{"formula": "Zr4NiSn", "sg": "I422", "xc": "r²SCAN+rVV10", "calculated band gap [eV]": 0.00}
{"formula": "Se", "sg": "C2/m", "case": "at 4 GPa", "xc": "rVV10", "calculated band gap [eV]": 0.00, "lab value": "Se (hexagonal, P3121) at ambient pressure: band gap = 1.74 eV (300 K)"}
{"formula": "NbMo", "sg": "Cmm2", "xc": "mBEEF", "calculated band gap [eV]": 0.00}
{"formula": "TaCdI4", "sg": "C2/m", "xc": "HSE06+D3(BJ)", "calculated band gap [eV]": 0.00}
{"formula": "Y2SiTe", "sg": "C2/m", "xc": "HSE", "calculated band gap [eV]": 0.00}
{"formula": "In2GaP3", "sg": "I-4m2", "case": "at 4 GPa", "xc": "r²SCANh", "calculated band gap [eV]": 2.02}
{"formula": "BiTeO", "sg": "I4/mmm", "xc": "HSE", "remark": "doubtful", "calculated band gap [eV]": 0.25}
{"formula": "SnO2", "sg": "Ibam", "xc": "HSE", "calculated band gap [eV]": 3.22, "lab value": "SnO2 (tetragonal, P42/mnm): band gap = 3.6 eV"}
{"formula": "TiWMoIr", "sg": "F-43m", "xc": "TPSS", "calculated band gap [eV]": 0.00}
{"formula": "ordered Al2S2Te0.5Se0.5", "sg": "Imm2", "xc": "r²SCAN+D4", "calculated band gap [eV]": 3.04}
{"formula": "PdNiGe", "sg": "P4/nmm", "case": "+1.5% biaxial strain in the (110) plane", "xc": "PBEsol+SOC", "calculated band gap [eV]": 0.00}
{"formula": "LaYTe2N6", "sg": "Amm2", "xc": "r²SCAN+rVV10", "calculated band gap [eV]": 0.00}